First-principles data

ReVS₄ (space group No. 164)
functional: PBE+D3(BJ)
net moment: 0.1 μB/atom